PET-OMAD-S (machine-learned potential) gives KLaSn2Te6 (P4/mmm) (remark: without LO-TO splitting) a highest phonon wavenumber at q = 0 (without LO–TO splitting) of 141 1/cm.